Computed values

[r2SCAN+rVV10] free-standing (-111) slab of monoclinic (P21/c) HfO2 with 5 cation layers, with 1 × (O replaced by 2 F) on each face per 44 Å² cell (remark: not checked against measurements): mean bond length of F bound to 1 cation (at the surface) = 2.04 Å, mean Bader charge of F bound to 1 cation (at the surface) = -0.77 e, mean bond length of F bound to 2 cations (at the surface) = 2.13 Å, mean Bader charge of F bound to 2 cations (at the surface) = -0.76 e, mean bond length of O bound to 3 cations (at the surface) = 2.12 Å, mean Bader charge of O bound to 3 cations (at the surface) = -1.30 e
[r2SCAN+rVV10] a free-standing (011) film of 8 cation layers cut from polar orthorhombic (Pca21) Hf0.5Zr0.5O2, polar axis c, Hf and Zr in alternate planes, with 3 HF taken up on each face per 37 Å² cell (remark: not checked against measurements): mean bond length of F bound to 1 cation (at the polarization's negative face) = 1.97 Å, mean Bader charge of F bound to 1 cation (at the polarization's negative face) = -0.73 e, mean bond length of F bound to 2 cations (at the polarization's negative face) = 2.11 Å, mean Bader charge of F bound to 2 cations (at the polarization's negative face) = -0.78 e, mean bond length of O bound to 3 cations (at the polarization's negative face) = 2.06 Å, mean Bader charge of O bound to 3 cations (at the polarization's negative face) = -1.27 e